Computed values

trigonal InGaSe$_2$ (P3m1), 2D slab, layer count 1; PBE+D3(BJ); cleavage energy 0.30 J/m2
rhombohedral CuGaO$_2$ (R3m), 2D slab, 2-layer stack; rev-vdW-DF2 (remark: doubtful); cleavage energy 0.30 J/m2
SnGeS2Se2 (Pm), sheet, 1 layer; PET-MAD-S 1.6+D3(BJ) (machine-learned potential); cleavage energy 0.34 J/m2
MoTe2 (P21/m), sheet, 1 layer; r2SCAN+D3(BJ); cleavage energy 0.41 J/m2
SnHgS2 (R3m), sheet, 3 layers; DFT (LDA); cleavage energy 1.19 J/m2
alpha-HfNCl, 2D slab, layer count 1; PET-MAD-S 1.6+D3(BJ) (machine-learned potential); cleavage energy 0.22 J/m2
monoclinic Bi$_4$Sb$_2$Te$_9$ (C2/m), 2D slab, layer count 1; PET-OMAD-S+D3(BJ) (machine-learned potential); cleavage energy 0.73 J/m2
hexagonal BN (P-6m2), 2D slab, 2-layer stack; vdW-DF-cx; cleavage energy 0.57 J/m2
2H-TaS$_2$ (P6$_3$/mmc), 2D slab, 4-layer stack; rVV10; cleavage energy 0.50 J/m2
Cd2PCl (P3m1), sheet, 2 layers; PBE+D3(BJ); cleavage energy 0.32 J/m2
3R-MoS$_2$, 2D slab, 4-layer stack; PBE+D3(BJ); cleavage energy 0.55 J/m2
monoclinic Mo$_2$S$_2$SeTe (Pm), 2D slab, 2-layer stack; SevenNet-0+D3(BJ) (machine-learned potential); cleavage energy 0.51 J/m2